Calculated properties

crystal, space group, system, theory, result
B2 ScPt, Pm-3m, -, revTPSS, magnetic moment 0.00 μB per atom
RbK2NaIn4O8, R-3m, (10-116) surface, the study of adsorption in HSE06+D4 (starting from r2SCAN's structures), adsorption energy of CO by HSE06+D4 -0.94 eV
Sr2Ca3V3O13, P21/m, -, r2SCAN+U, formation energy -2.96 eV per atom
CaSiP2, I-42d, -, HSE06 hybrid DFT, theoretical least direct gap 2.27 eV
Zn2SiS4, C2221, -, r2SCAN meta-GGA, density 3.26 g/cm³; cohesive energy 3.60 eV/atom
GdIn6GaSe20, P1, -, r2SCAN+rVV10, formation energy -0.55 eV per atom
Tl2Al(BO3)3, C2/c, -, "r2SCAN+rVV10, averaged at 300 K", mean hole mass 3.12 mₑ
Ca7MgZn8O16, P1, -, r2SCANh, formation energy -2.36 eV per atom